{"compound": "RuY2Ca", "space_group": "P4/mmm, no. 123", "method": "r2SCAN", "product of resistivity and electron mean free path along the c direction [10⁻¹⁶ Ω m²]": 16.12}
{"compound": "Au5Ta", "space_group": "C2/m, no. 12", "system": "+3% biaxial strain parallel to (001)", "method": "EAM (force field)", "remark": "doubtful: it relaxed to a cell whose proportions differ from the given one's by over 8%; without LO-TO splitting", "ω_max(Γ) [cm-1]": 127}
{"compound": "Sr4AgAu3Bi4", "space_group": "Cm", "method": "PBEsol", "density of states within about 0.4 eV of the Fermi energy [states/eV per atom]": 0.106, "mixing energy relative to SrAuBi and SrAgBi in the P63mc structure [meV per atom]": 0.797}
{"compound": "Pt3LaP", "space_group": "P4mm, no. 99", "method": "PBEsol", "room-temperature resistivity [uOhm cm]": 37}
{"compound": "Sc3NaK2Se6", "space_group": "Cm, no. 8", "method": "r2SCAN", "low-frequency dielectric constant": 15}
{"compound": "ordered Ga0.75Al0.25As", "space_group": "Amm2, no. 38", "method": "PBEsol", "E_form [eV per atom]": -0.3}
{"compound": "Zr2HfGeO8", "space_group": "Cmm2, no. 35", "method": "SevenNet-l3i5 (machine-learned potential)", "E_form [eV per atom]": -2.9}
{"compound": "YHBr2", "space_group": "P63/mmc, no. 194", "method": "HSE06+D3(BJ)", "remark": "without LO-TO splitting", "ω_max(Γ) [cm-1]": 1176}
{"compound": "CuCdI3", "space_group": "C2/m", "method": "HSE06+D3(BJ)", "remark": "doubtful", "electron band mass [mₑ]": 0.44}
{"compound": "ordered Sc2Hf0.5Zr0.5Co3", "space_group": "I4/mmm, no. 139", "method": "HSEsol", "volume per atom [Å³/atom]": 16}
{"compound": "AuCa2O2Br", "space_group": "R-3m, no. 166", "method": "LDA", "E_form [eV per atom]": -2.4}
{"compound": "Ir3Mo", "space_group": "P63/mmc, no. 194", "system": "+1.5% biaxial strain parallel to (0001)", "method": "HISS", "density of states within about 0.2 eV of the Fermi energy [states/eV per atom]": 0.402, "strain energy per atom [meV per atom]": 16.27, "mean biaxial stress (tension positive) [GPa]": 11.76}
{"compound": "BN", "space_group": "P-6m2, no. 187", "method": "r2SCAN+rVV10", "cell parameter a [angstrom]": 2.502, "lattice parameter c [angstrom]": 6.449, "mass per unit volume [g cm⁻³]": 2.357, "avg. NN distance r_NN [angstrom]": 1.445, "d_min(N–first shell) [angstrom]": 1.445, "longest N–neighbour distance in the first coordination sphere [angstrom]": 1.445, "experimental value": "a = 2.504, c = 6.674 Å (α-BN, graphite type); BN (phase not stated): density 2.27 g/cm³ (theoretical density)"}
{"compound": "Nd2AuZnSi2", "space_group": "P-6m2", "system": "at 4 GPa", "method": "HSE03", "remark": "doubtful: the run may have ended in a false, metastable or unconverged electronic or spin state", "total magnetic moment per atom [Bohr magnetons per atom]": 1.2}
{"compound": "TiZrSi", "space_group": "P-62m, no. 189", "method": "r2SCAN", "cell parameter a [angstrom]": 7.028, "lattice parameter c [angstrom]": 3.702, "mass per unit volume [g cm⁻³]": 5.259, "avg. NN distance r_NN [angstrom]": 2.669, "shortest Ti nearest-neighbor distance [angstrom]": 2.540}
{"compound": "ZnSr3O4", "space_group": "I-42m, no. 121", "method": "HSE06+BSE", "589 nm refractive index with excitonic contributions included": 2.020}